| compound | system | functional | remark | core-level C 1s binding-energy shift (relative to C bonded to H, 2 C and Ru in gaseous RuCp2) [eV] | initial-state part of the C 1s shift (relative to C bonded to H, 2 C and Ru in gaseous RuCp2) [eV] | final-state (screening) part of the C 1s shift (relative to C bonded to H, 2 C and Ru in gaseous RuCp2) [eV] |
|---|---|---|---|---|---|---|
| hydroxylated α-cristobalite SiO2(101) (single silanols, 4.9 OH/nm²) | C atom (in a molecule with no bond to the surface; bonded to H, 2 C and Ru; one of 10 alike) of intact adsorbed RuCp2, θ = 0.61 nm⁻² | r2SCAN ΔSCF on r2SCAN+rVV10 geometries | not checked against measurements | 0.14 | 0.68 | -0.54 |